DFT results

| Compound | Symmetry | Functional | Remark | Result |
|---|---|---|---|---|
| La₂Se₂S | Cmc2₁, no. 36 | r²SCAN+rVV10 and r²SCAN | - | elastic constant (C44) 22.8 GPa; elastic constant (C55) 34.1 GPa; elastic constant (C66) 28.4 GPa |
| Pd₃Zn₂Al | P3̄m1, no. 164 | r2SCAN meta-GGA | - | nearest neighbours (Pd–Al) 2.62 Å; nearest neighbours (Pd–Zn) 2.62 Å |
| Ba3Sr9Al4O16F4 | P422 | r2SCAN meta-GGA | signs depend on the cell's orientation | piezoelectric stress coefficient (e14) -0.06 C/m² |
| Ti₂Sn₃O₁₀ | Cmm2, no. 35 | r2SCAN meta-GGA | - | isochoric specific heat at 298 K 0.454 J/(g K) |